Computed values

Hg1 Pb5 Te6 in C2/m, monoclinic, neutral Pb vacancy (VPb) (site 3 of 3), 36-site supercell, all Δμ = 0 relative to the elemental phases; DFT-PBEsol (remark: doubtful: the cell's symmetry or starting geometry may have kept it from a lower structure); formation energy: 1.78 eV